Task: estimate the PBE+D4 result for a (11-20) slab of ordered Ga0.5Al0.5N (space group P3m1, No. 156) (7.9 Å thick).
Answer: ionization energy 5.7 eV

Task: estimate the DFT-PBE result for a (11-20) slab of intermetallic Au2In3Sn (space group R3m, No. 160) (4.6 Å thick).
Answer: density of states within about 0.2 eV of the Fermi level 0.491 states/eV per atom

Q: What does DFT-PBEsol give for the (001) surface of pyrite FeS2 (space group Pa-3) (8.0 Å film) (remark: doubtful)?
A: The calculated band gap is 0.4 eV.

Task: estimate the PBE+D3(BJ) result for a 2D sheet of ordered Hf0.75Zr0.25SSe (space group P3m1, No. 156) (number of layers: 1).
Answer: mean electron effective mass 0.36 m_e

Task: estimate the DFT (LDA) result for a (11-20) slab of C4 Si3 Ti1 (space group P3m1, No. 156) (4.7 Å thick) (remark: doubtful: it includes the strain energy of another functional's geometry).
Answer: surface energy 2.7 J/m2

Q: What does DFT-r2SCAN give for a neutral F interstitial in ThAgPO (space group P4/nmm) (32-atom cell, from the pure elements)?
A: The formation energy is -1.5 eV.

Q: What does SevenNet-0 (machine-learned potential) give for Co1 Cu1 Ge1 Si1 (space group Pmn2_1, No. 31)?
A: The volume is 13 Å³/atom.

Task: estimate the DFT-r2SCAN result for Zn incorporated on the Si sublattice (site 4 of 4) in ordered Hf0.5Ti0.5IrSi2 (space group Pm, No. 6) (25% Zn-doped, at a (001) biaxial strain of +2% (ordered structure's axes)).
Answer: density of states within about 0.4 eV of the Fermi level 0.347 states/eV per atom

Q: What does DFT-PBEsol give for Sn2SSe (space group R-3m) (remark: doubtful: the gap is so narrow that the bands may be crossed or inverted)?
A: The calculated smallest direct gap is 0.016 eV.

Task: estimate the PET-OMat-S (machine-learned potential) result for a (010) slab of ordered Hf1.5Ti0.5N (space group Amm2, No. 38) (15.0 Å thick).
Answer: surface energy 2.0 J/m2

Task: estimate the DFT-r2SCAN result for a neutral Si vacancy defect (5-fold site) in barium scandium silicide (BaSc4Si3) (space group P4/mmm, No. 123) (32-atom cell, chemical potentials of the pure elements).
Answer: formation energy 2.7 eV

Q: What does SCAN give for a 2D sheet of zirconium tin platinum sulfide (Zr2SnPtS8) (space group C2/m, No. 12) (thickness of 2 layers)?
A: The electron affinity is 5.4 eV.

Q: What does DFT-r2SCAN give for Mn incorporated on the Ru sublattice in tantalum ruthenium antimonide (TaRuSb) (space group F-43m, No. 216) (1 out of 8)?
A: The lattice constant a is 6.138 Å, the mean distance from the doped site to its 8 nearest neighbours is 2.613 Å and the change in volume per atom is -0.779 %.

Task: estimate the vdW-DF-C09 result for a neutral Ge-on-Si antisite in Ge2 N4 Si1 (space group I-42d, No. 122) (28-atom cell, chemical potentials of the pure elements) (remark: doubtful: it includes the strain energy of another functional's geometry).
Answer: formation energy 2.8 eV

Task: estimate the DFT-PBEsol result for C2 Si1 Zr1 (space group R3m, No. 160).
Answer: calculated widest gap near the Fermi level 1.080 eV and calculated gap between filled and empty levels 1.080 eV

Task: estimate the PW91 result for Sb incorporated on the Si sublattice in ordered IrSi0.25Ge0.75 (space group R3, No. 146) (1 out of 4) (remark: doubtful: the average over energy may be far from the value at the Fermi level itself, and can even change the other way).
Answer: density of states within about 0.4 eV of the Fermi level 0.244 states/eV per atom

Task: estimate the PBEsol+D3(BJ) result for a neutral N vacancy (site 3 of 8) in Sn2Si3GeN8 (space group Pm) (28-atom cell) (remark: doubtful).
Answer: net spin moment of the cell 0.500 μB and largest spin moment on one atom 0.258 μB

Task: estimate the SevenNet-l3i5 (machine-learned potential) result for a (100) slab of indium aluminum arsenide (In2AlAs3) (space group I-4m2, No. 119) (4.2 Å thick).
Answer: surface energy 0.4 J/m2

Task: estimate the DFT (LDA) result for Ga incorporated on the Ge sublattice (site 1 of 4) in cobalt palladium nickel germanide (CoPd2NiGe4) (space group Pm, No. 6) (25% Ga substitution).
Answer: lattice constant a 5.527 Å, lattice constant b 3.307 Å, lattice constant c 6.102 Å, mean distance from the doped site to its 8 nearest neighbours 2.552 Å and change in volume per atom -0.534 %

Task: estimate the DFT-PBEsol result for a (11-20) slab of magnesium peroxide (space group R-3m, No. 166) (7.9 Å thick).
Answer: electron affinity 2.3 eV

Task: estimate the HSE06@PBE result for a sheet of HfS3 (space group P21/m) (1 layer).
Answer: ionization energy 6.5 eV

Q: What does SCAN give for a neutral C vacancy (site 2 of 2) in graphite (C) (space group P63/mmc) (36-atom cell, from the pure elements) (remark: doubtful: it includes the strain energy of another functional's geometry)?
A: The formation energy is 7.5 eV.

Q: What does DFT-PBE give for a slab model of the (110) surface of intermetallic GaCo (thickness ~12 Å, Hf replacing the outermost Ga atoms)?
A: The density of states within about 0.2 eV of the Fermi level is 0.636 states/eV per atom, the spin polarisation near the Fermi level is -2.61 % and the largest spin moment on one atom is 0.128 μB.

Q: What does DFT-r2SCAN give for the (110) surface of LaSO (space group Cmce) (5.4 Å film)?
A: The mean distance to the nearest neighbour is 2.155 Å, the distance between the film's outermost nuclei is 4.507 Å and the shortest distance between two atoms is 2.110 Å.